Within transition-state theory on optB88-vdW//r²SCAN+rVV10, tetrakis(dimethylamido)hafnium adsorbed on a full inhibitor layer of butylamine (bound by BuNH2 → C4H10N* + ½ H2; 6.1 per nm²) on bare Cu(111) (1.48 nm² cell) (remark: not checked against measurements; with estimated vibrations) is found to have a log10(k_des/s⁻¹) for molecular desorption at 150 °C of 12.6.

Within transition-state theory on optB88-vdW//r²SCAN+rVV10, bis(ethylcyclopentadienyl)ruthenium adsorbed on a full inhibitor layer of pivalic acid (bound by tBuCOOH → C5H9O2* + ½ H2; 3.9 per nm²), less one molecule per cell, on clean TiN(100) surface (simulation cell cross-section 1.78 nm²) (remark: not checked against measurements; its electronic state is in doubt; with estimated vibrations) is found to have a log10(k_des/s⁻¹) for molecular desorption at 150 °C of 10.4, a log10(k_des/s⁻¹) for molecular desorption at 250 °C of 11.9 and a log10(k_des/s⁻¹) for molecular desorption at 350 °C of 12.9.

Within transition-state theory on optB88-vdW//r²SCAN+rVV10, (cyclopentadienyl)trimethoxohafnium adsorbed on a full inhibitor layer of acetic acid (bound by AcOH → C2H3O2* + ½ H2; 7.4 per nm²) on pristine W(110) (simulation cell cross-section 1.48 nm²) (remark: not checked against measurements; with estimated vibrations) is found to have a log10(k_des/s⁻¹) for molecular desorption at 150 °C of 11.3 and a log10(k_des/s⁻¹) for molecular desorption at 250 °C of 12.6.

Tricarbonyl(trimethylenemethane)ruthenium adsorbed on a full inhibitor layer of bis(dimethylamino)dimethylsilane (bound by SiMe2(NMe2)2 + H* → SiC4H12N* + C2H7N; 1.8 per nm²) on amorphous Al2O3 with 7.2 OH/nm² (simulation cell cross-section 1.11 nm²) was studied in transition-state theory on r²SCAN+rVV10 (remark: not checked against measurements; one patch of a glass that a learned potential made; the slab has a lower form; with estimated vibrations), where its log10(k_des/s⁻¹) for molecular desorption at 150 °C equals 12.3.

Methoxo(methyl)bis(methylcyclopentadienyl)hafnium adsorbed on a full inhibitor layer of acetic acid (bound by AcOH → C2H3O2* + ½ H2; 7.6 per nm²) on pristine Ru(0001) (simulation cell cross-section 1.57 nm²) was studied in transition-state theory on optB88-vdW//r²SCAN+rVV10 (remark: not checked against measurements; with estimated vibrations), where its log10(k_des/s⁻¹) for molecular desorption at 150 °C equals 10.6 and its log10(k_des/s⁻¹) for molecular desorption at 250 °C equals 12.2.

Within transition-state theory on rev-vdW-DF2//r²SCAN+rVV10, pentakis(dimethylamido)tantalum adsorbed on a full inhibitor layer of bis(dimethylamino)dimethylsilane (bound by SiMe2(NMe2)2 + H* → SiC4H12N* + C2H7N; 2.1 per nm²) on amorphous SiO2 with 4.1 OH per nm² (1.45 nm² cell) (remark: not checked against measurements; one patch of a glass that a learned potential made; the slab has a lower form; with estimated vibrations) is found to have a log10(k_des/s⁻¹) for molecular desorption at 150 °C of 12.0.

(dimethylamino)trimethylsilane adsorbed on Ge(100)-(2×1), with one H on each dimer atom (1.28 nm² cell) was studied in transition-state theory on rev-vdW-DF2//r²SCAN+rVV10 (remark: not checked against measurements), where its log10(k_des/s⁻¹) for molecular desorption at 150 °C equals 12.8.

Tricarbonyl(trimethylenemethane)ruthenium adsorbed on a full inhibitor layer of (dimethylamino)trimethylsilane (bound by SiMe3(NMe2) + H* → SiC3H9* + C2H7N; 2.5 per nm²) on amorphous Si2N2O functionalized with NH2 at 1.7/nm², OH at 3.4/nm² and NH at 3.4/nm² (simulation cell cross-section 1.18 nm²) was studied in transition-state theory on ωB97M-V//r²SCAN+rVV10 (remark: not checked against measurements; one patch of a glass that a learned potential made; the slab has a lower form; with estimated vibrations), where its log10(k_des/s⁻¹) for molecular desorption at 150 °C equals 12.3.

Within transition-state theory on rev-vdW-DF2//r²SCAN+rVV10, HfCl4 adsorbed on a full inhibitor layer of aniline (bound by aniline + OH* → C6H6N* + H2O; 4.3 per nm²) on amorphous InGaZnO4 with 6.9 OH/nm² (simulation cell cross-section 1.16 nm²) (remark: not checked against measurements; one patch of a glass that a learned potential made; the slab has a lower form; with estimated vibrations) is found to have a log10(k_des/s⁻¹) for molecular desorption at 150 °C of 12.6.

Within transition-state theory on optB88-vdW//r²SCAN+rVV10, tetrakis(dimethylamido)hafnium adsorbed on a full inhibitor layer of butylphosphonic acid (bound by BuPO3H2 → PC4H10O3* + ½ H2; 5.9 per nm²) on pristine Mo(110) (simulation cell cross-section 1.54 nm²) (remark: not checked against measurements; with estimated vibrations) is found to have a log10(k_des/s⁻¹) for molecular desorption at 150 °C of 11.6.

H2 adsorbed on amorphous Ta2O5 surface of 4.7 OH/nm² carrying the O-MoO2Cl* product of the MoO2Cl2 step O-H* + MoO2Cl2 → O-MoO2Cl* + HCl (simulation cell cross-section 1.27 nm²) was studied in transition-state theory on rev-vdW-DF2//r²SCAN+rVV10 (remark: not checked against measurements; one patch of a glass that a learned potential made; the precursor's own reaction is doubtful; the reference surface relaxed to a lower form; the slab has a lower form), where its log10(k_des/s⁻¹) for molecular desorption at 350 °C equals 13.1 and its log10(k_des/s⁻¹) for molecular desorption at 450 °C equals 13.0.

Within transition-state theory on HSE06-D3(BJ)//r²SCAN+rVV10, tetrakis(ethylmethylamido)hafnium adsorbed on a full inhibitor layer of butylphosphonic acid (bound by BuPO3H2 + OH* → PC4H10O3* + H2O; 3.3 per nm²) on amorphous HfO2 with 6.7 OH per nm² (1.19 nm² cell) (remark: not checked against measurements; one patch of a glass that a learned potential made; with estimated vibrations) is found to have a log10(k_des/s⁻¹) for molecular desorption at 150 °C of 12.0.

Within transition-state theory on optB88-vdW//r²SCAN+rVV10, (cyclopentadienyl)trimethoxohafnium adsorbed on NH2/NH3-terminated AlN(0001), with NH2 on 3/4 and NH3 on 1/4 of the topmost Al atoms (simulation cell cross-section 1.00 nm²) (remark: not checked against measurements; the polar slab has an unscreened field) is found to have a log10(k_des/s⁻¹) for molecular desorption at 150 °C of 10.8 and a log10(k_des/s⁻¹) for molecular desorption at 250 °C of 12.6.

Within transition-state theory on optB88-vdW//r²SCAN+rVV10, BCl3 adsorbed on H-terminated Si(100)-(2×1), one H per surface dimer atom (simulation cell cross-section 1.18 nm²) (remark: not checked against measurements) is found to have a log10(k_des/s⁻¹) for molecular desorption at 150 °C of 12.3 and a log10(k_des/s⁻¹) for molecular desorption at 250 °C of 12.9.

Within transition-state theory on rev-vdW-DF2//r²SCAN+rVV10, MoCl5 adsorbed on a full inhibitor layer of (dimethylamino)trimethylsilane (bound by SiMe3(NMe2) + H* → SiC3H9* + C2H7N; 2.5 per nm²) on model ruthenium native oxide, disordered RuO2 on Ru(0001), OH density 3.8 per nm² (simulation cell cross-section 1.57 nm²) (remark: not checked against measurements; its electronic state is in doubt; one patch of a glass that a learned potential made; with estimated vibrations) is found to have a log10(k_des/s⁻¹) for molecular desorption at 250 °C of 12.4.

Within transition-state theory on optB88-vdW//r²SCAN+rVV10, H2O adsorbed on a full inhibitor layer of pivalic acid (bound by tBuCOOH + NH2* → C5H9O2* + NH3; 3.4 per nm²) on amorphous Si3N4 with 4.3×10¹⁴ cm⁻² NH2 and 4.3×10¹⁴ cm⁻² NH (simulation cell cross-section 1.16 nm²) (remark: r2SCAN+rVV10 missed its lab check on layers' densities and losses; one patch of a glass that a learned potential made; the slab has a lower form) is found to have a log10(k_des/s⁻¹) for molecular desorption at 150 °C of 12.6.

Bis(ethylcyclopentadienyl)ruthenium adsorbed on a full inhibitor layer of acetylacetone (enol) (bound by Hacac + OH* → C5H7O2* + H2O; 2.8 per nm²) on native copper oxide modeled as Cu2O(100) with 5.6 bridging OH nm⁻² (simulation cell cross-section 1.43 nm²) was studied in transition-state theory on r²SCAN+rVV10 (remark: not checked against measurements; with estimated vibrations), where its log10(k_des/s⁻¹) for molecular desorption at 150 °C equals 11.9.